Simulation summary

- Pt2SeS2Te (P1): MACE-MPA-0 (machine-learned potential) (remark: doubtful: it includes the strain energy of another functional's geometry) energy of mixing from Pt2Se3Te and Pt2S3Te in the Cm structure 19.64 meV/atom
- Pt₄SeS₅Te₂ (P1): MACE-MPA-0 (machine-learned potential) (remark: doubtful: it includes the strain energy of another functional's geometry) energy of mixing from Pt2Se3Te and Pt2S3Te in the Cm structure 10.51 meV/atom